Computed values

formula  system  method  remark  result
Si(001)-2×1 with H background coverage around the reaction site and one Ga surface atom at the nearest like site not bonded to that site  reaction SiHCl3(g) → SiHCl2* + Cl* (dissociative adsorption) at the two atoms of one dimer (bare Si and bare Si), hydrogen-free gallium atom, 2.36 nm² lateral cell  r²SCAN+rVV10  this method missed its lab check on barriers  E_a from the adsorbed state 0.25 eV; energy of the transition state above the separated reactants -0.23 eV; activation energy of the reverse reaction 2.21 eV; maximum uphill energy along the reaction pathway, from any state to any later one 0.25 eV
W (110), bare  reaction Zr(NMe2)4 → Zr(NMe2)3* + NMe2* (Zr(NMe2)4 = tetrakis(dimethylamido)zirconium), 1.13 nm² periodic slab model  r²SCAN+rVV10  this method missed its lab check on barriers; a higher saddle may lie on the way; crowded by its periodic images  activation barrier relative to the adsorbed state 0.45 eV; saddle-point energy relative to the isolated reactants -3.72 eV